At the r2SCAN level, a (1 1 4)-oriented surface of tetragonal lithium gallium nitride (Li₃Ga₃N₄) (I4̄2m, No. 121) (remark: may be polar) shows a surface energy σ of 1.10 J m⁻².

According to r2SCAN, a (1 1 3̄)-oriented surface of triclinic Hf₂ON₂ (P1, No. 1) has a surface energy σ of 1.49 J m⁻².

According to r2SCAN, a (3 3 1)-oriented surface of cubic cadmium zinc telluride (Cd₃ZnTe₄) (P4̄3m, No. 215) has a surface energy σ of 0.36 J m⁻².

According to r2SCAN+rVV10, a (0001)-oriented surface of hexagonal vanadium manganese arsenide (V₂Mn₃As₃) (P6₃/mcm, No. 193) has a surface energy σ of 0.91 J m⁻².